Computed values

Ti3SiC in Cmcm / r²SCAN / density ρ: 4.51 g/cc / ΔE vs. competing phases: 8 meV per atom / cohesive energy Ec: 6.13 eV/atom / DOS at the Fermi level: 0.61 per eV per atom